Simulation summary

Formula  Space group  Method  Density ρ [g/cm³]  Energy above the lowest-energy combination of other phases [meV per atom]  Atomization energy per atom [eV atom⁻¹]
ordered InTe0.5S2.5  P-1  r2SCAN+rVV10  4.51  48  3.33